The W interstitial in sapphire (aluminum(III) oxide) (net spin 1 μB at charge -1 and 0 μB at charge -2) was studied in HISS (remark: one charge is never the lowest (negative U)), where its mass-weighted displacement ΔQ between the charge states (-1/-2) equals 1.25 amu^½ Å and its largest displacement of an atom between the charge states (-1/-2) equals 0.10 Å. Within DFT (r2SCAN), a substitutional Zn impurity adjacent to the F interstitial in elemental silicon-I (net spin 1 μB at charge 0 and 0 μB at charge -1) is found to have a mass-weighted displacement ΔQ between the charge states (0/-1) of 1.38 amu^½ Å and a largest displacement of an atom between the charge states (0/-1) of 0.12 Å. Fe replacing Ga adjacent to a N vacancy defect in hexagonal gallium mononitride (net spin 5 μB at charge +3 and 4 μB at charge +2, in a metastable form at charge +2) was studied in DFT (r2SCAN) (remark: one charge would lose its carrier to a band), where its mass-weighted displacement ΔQ between the charge states (+3/+2) equals 5.10 amu^½ Å and its largest displacement of an atom between the charge states (+3/+2) equals 0.58 Å. Within hybrid DFT (HSE06), a substitutional Zn impurity in cubic carbon (C) (Fd-3m) (net spin 3 μB at charge +1 and 2 μB at charge 0) (remark: the spin is unsure) is found to have a mass-weighted displacement ΔQ between the charge states (+1/0) of 0.57 amu^½ Å and a largest displacement of an atom between the charge states (+1/0) of 0.05 Å.